When Hf<sub>2</sub>NbWC<sub>4</sub> (C2/m) is calculated with DFT-LDA, the electronic density of states near the Fermi level (within about 0.2 eV) is 0.329 states/eV per atom.
We ran mBEEF on the (110) L21 YPd<sub>2</sub>Sn surface (9.5 Å slab) and found that its work function Φ is 3.49 eV.